Computed values

- tetragonal Cs₂O in No. 136: r²SCAN formation energy -1.03 eV per atom [experiment: Cs2O (R-3m): formation enthalpy = -82.1 kcal/mol (298 K)]
- rhombohedral B₁₂Be₅ (12-32) surface in No. 160: r²SCAN surface energy 1.72 J/m²
- Ca2Ge2O6(O2) in P-1: r²SCAN energy above competing phases 68 meV/atom
- monoclinic OS in No. 4: PET-MAD, harmonic, on a structure that the potential relaxed and DFT didn't lowest optical phonon at Γ (negative if imaginary) by a learned potential -25 cm⁻¹, highest phonon at Γ without the LO shift by a learned potential 1337 cm⁻¹, lowest phonon among the waves that double the cell (negative if imaginary) by a learned potential -25 cm⁻¹, most imaginary phonon (negative, or 0 if there is none) by a learned potential -25 cm⁻¹, top of the phonon spectrum by a learned potential 1337 cm⁻¹
- cubic Be₂Fe in No. 227: r²SCAN calculated band gap 0.00 eV [experiment: Be2Fe (P63/mmc): band gap = 0 eV (a metal, no gap)]
- Os3CuAl6 in P4/mmm: r²SCAN net magnetic moment 0.00 μB per atom
- cubic IrMnSnU in No. 216: r²SCAN volume 19.3 Å³ per atom
- tetragonal Al₆Fe₃MoSi₂ in No. 123, spin-unpolarized: r²SCAN bulk modulus 173 GPa
- orthorhombic Mg₃O₅Sr₂ in No. 63: r²SCAN formation energy -2.90 eV per atom
- rhombohedral CoCuSe₂ in No. 160: r2SCAN+rVV10 density 5.78 g/cm³, cohesive energy 3.85 eV/atom, states at Fermi level 0.638 per eV per atom
- monoclinic O₆SiSnZr in No. 13: r²SCAN formation energy -2.86 eV per atom
- Ba2GeS4 in Pnma: r²SCAN bulk modulus 35 GPa
- triclinic Mn₂O₅Sn₂ in No. 2: r2SCAN+U+rVV10 volume 13.6 Å³ per atom
- trigonal Cr₂SnTe₅ in No. 143: r2SCAN+rVV10 density 6.35 g/cm³, energy above competing phases 22 meV/atom, cohesive energy 3.27 eV/atom, states at Fermi level 0.37 per eV per atom
- hexagonal FeW (10-10) surface in No. 194: r²SCAN work function 4.45 eV
- triclinic CCl₆Ho in No. 2: r2SCAN+rVV10 density 3.34 g/cm³, energy above competing phases 13 meV/atom
- rhombohedral C₃Mo₂N₂Ti₃ in No. 166: r²SCAN density 6.67 g/cm³, energy above competing phases 118 meV/atom, cohesive energy 6.72 eV/atom, states at Fermi level 0.45 per eV per atom
- orthorhombic O₅TiTl₂ in No. 62: an optimally tuned hybrid (PBE-based, with a spin-orbit correction) calculated excess of the least direct gap over the band gap, by the optimally tuned hybrid 0.00 eV
- In2SnS5 in P-1: r2SCAN+rVV10 net magnetic moment 0.00 μB per atom
- orthorhombic F₅FeMn (100) surface in No. 62: r2SCAN+U surface energy 0.44 J/m²
- rhombohedral Ga₃Te₂ in No. 166: r2SCAN+rVV10 density 5.40 g/cm³, energy above competing phases 24 meV/atom, cohesive energy 3.13 eV/atom, states at Fermi level 0.05 per eV per atom
- trigonal Nb₂Te₅ in No. 164: r2SCAN+rVV10 density 6.77 g/cm³, energy above competing phases 140 meV/atom, cohesive energy 4.07 eV/atom, states at Fermi level 0.80 per eV per atom
- orthorhombic As₂Li₂Mg in No. 36: r2SCAN+rVV10 volume 19.2 Å³ per atom
- TbSn3Bi5 in Pm, no spin: r2SCAN+rVV10 formation energy -0.13 eV per atom
- trigonal Cr₅Ge in No. 164: r²SCAN net magnetic moment 0.33 μB per atom
- cubic MnMo₂O₄ in No. 227: r2SCAN+U, by a search for non-collinear orders net moment with spins free to turn 0.00 μB per formula unit
- tetragonal C₂Co₃ in No. 127: r²SCAN formation energy 0.49 eV per atom
- tetragonal Ca₂MgMn₂N₂O₂ in No. 139: r²SCAN largest atomic moment 3.59 μB, magnetisation 0.00 T, lead of parallel spins over the best other order -745 meV per magnetic atom
- Mo7B2 in C2/m: r²SCAN calculated band gap 0.00 eV
- tetragonal O₅V₄ in No. 87: a test of r2SCAN+U's magnetic order (no splitting calculated) (remark: not an altermagnet) mean altermagnetic splitting in HSE06 0.000 eV
- tetragonal AlFeSi in No. 99: r²SCAN largest atomic moment 0.83 μB, magnetisation 0.00 T, size of the spin polarisation at Fermi level 0.00 %, lead of parallel spins over the best other order -7 meV per magnetic atom
- tetragonal Co₂N₃Ti₄ in No. 123: PBEsol logarithmic mean energy of the phonons that couple 17.4 meV, London penetration depth without defects 58 nm, coherence length without defects 324 nm, spread of the superconducting gap over the Fermi surface 134 %, product of λ and the phonons' mean square energy 537 meV²